We ran CCSD(T)//ωB97X-D3(BJ) on the gas-phase ion-pair formation e⁻ + SbCl2(OMe) → SbCl2⁻ + OCH3⁺ (rearranged) + e⁻ (remark: not checked against measurements; a ground state's spin is unsure) and found that its thermochemical threshold energy at 0 K is 8.48 eV.